Calculations on 33R-silicon carbide with DFT-HSE06 yield a calculated lowest direct band-gap energy E_dir of 4.170 eV. In the lab, SiC (cubic, F-43m) shows a smallest direct gap of 6.0 eV (300 K). Calculations on orthorhombic nickel monosilicide in No. 62 (+1.6% biaxial strain in the (001) plane) with DFT-PBE (remark: doubtful: the k-mesh, or the interpolation on it, may be too coarse) yield a DOS within ~0.2 eV of EF of 0.255 states/eV per atom. With AM05, we obtain for Ga₆AlP₃As₄ in No. 160 (+3% uniaxial strain along [11-20], other dimensions held) a mh* (harmonic average over directions) of 0.152 mₑ. Calculations on Au₃In₃N₂Sb₂ in No. 99 with DFT-PBEsol yield a lattice constant a of 4.304 angstrom, a c-axis lattice parameter of 10.87 angstrom, a mass density of 9.957 g/cm³, a mean NN distance of 2.381 angstrom, a minimum first-shell distance around Sb of 3.027 angstrom and a maximum first-shell Sb–neighbour separation r_max of 3.798 angstrom. Calculations on CdZrO₂Br₂ in No. 99 (on the lattice of PbZrO2Br2) with PBE0@PBE yield a calculated lowest direct band-gap energy E_dir of 3.961 eV. With DFT (LDA), we obtain for tantala in No. 139 (at 1.5 GPa) an average electron effective mass of 0.36 mₑ. Calculations on InAl₂ in No. 164 with SevenNet-l3i5 (machine-learned potential) (remark: doubtful: it relaxed to a cell whose proportions differ from the given one's by over 8%) yield a volume per atom of 20 Å³/atom. With DFT-HSE06, we obtain for wurtzite HgS in P63mc a calculated lowest direct band-gap energy E_dir of 0.153 eV. In the lab, HgS (α (cinnabar, hexagonal), P3121) shows a band gap of 2.0 eV. Calculations on RuPtS₄ in No. 65 (on the lattice of RuSnS4) with LAK yield a DOS within ~0.2 eV of EF of 0.935 states/eV per atom. Calculations on K₃SbNb₂O₉ in No. 123 with DFT-PBE yield a mass density of 4.836 g/cm³, a mean NN distance of 2.176 angstrom, a lattice constant a of 4.027 angstrom, a c-axis lattice parameter of 12.04 angstrom and a Sb-site bond length averaged over the 6 nearest neighbours of 2.013 angstrom. With B3LYP, we obtain for Al3PAs2 in Imm2 a calculated lowest direct band-gap energy E_dir of 2.952 eV. Calculations on GeSi₂N₄ in No. 160 (+3% uniaxial strain along [0001]) with GFN1-xTB (tight binding) yield a volume per atom of 10 Å³/atom. With GW (G0W0 from PBE), we obtain for WMo₃Te₈ in No. 25 (+0.8% biaxial strain in the (010) plane) a calculated lowest direct band-gap energy E_dir of 1.006 eV. With DFT (LDA), we obtain for InB₅As₆ in No. 38 (at 3 GPa) a DOS within ~0.4 eV of EF of 0.119 states/eV per atom. Calculations on cubic perovskite lead metastannate in No. 221 with DFT-PBEsol yield a lowest Γ-point phonon frequency excluding acoustic modes (imaginary reported as negative) of -114.9 cm^-1. With rVV10, we obtain for manganese trichloride in No. 153 (remark: not the ground state) a magnetic moment of 1.0 μB per atom.